## cubic NbC(100)/NaCl-type NaI(100)
r²SCAN+rVV10 results
remark: this method failed a lab check: work of separation
W_sep: 0.400 J/m^2

## hexagonal V2AlC(0001)/TiO2(101) (I41/amd)
r²SCAN+rVV10 results
remark: this method failed a lab check: work of separation
W_sep: 2.54 J/m^2

## Fm-3m La(100) on P63mc BeO(10-10)
r²SCAN+rVV10 results
remark: this method failed a lab check: work of separation
W_sep: 0.924 J/m^2

## Fm-3m CaSe(100) on P-4m2 AlInP2(100) [zincblende (110)]
r²SCAN+rVV10 results
W_sep: 0.366 J/m^2
minimum distance across the interface d_min: 2.54 angstrom
dipole-induced potential shift at the interface: -1.17 eV